Simulation summary

Compound; System; Method; Remark; Magnetic moment within the departing fragment's atomic spheres at 158.71 fs [Bohr magnetons]; Magnetic moment within the departing fragment's atomic spheres at 197.01 fs [Bohr magnetons]; Magnetic moment within the departing fragment's atomic spheres at 240.72 fs [Bohr magnetons]
amorphous HfO₂ with 6.7 OH per nm², then with OH replaced by Cl at 6.7 per nm²; recoil ejection of HfCl from the surface, simulated at 0 K in a 1.19 nm² cell, one trajectory: HfCl (2 Hf-O and 3 Hf-Cl bonds to the surface, Hf 2.37 Å below the highest atom) kicked as a whole along the outward normal with 15.26 eV, the departing fragment being the kicked atoms plus any ligands held on them, less any that have broken away; r2SCAN molecular dynamics; a learned potential made the glass; 0.00; 0.00; 0.00